DFT-HSE06 gives RhPt2Ni2Al5 (P4/mmm) a density of states N(E) averaged over approximately EF ± 0.2 eV of 0.278 states/eV per atom.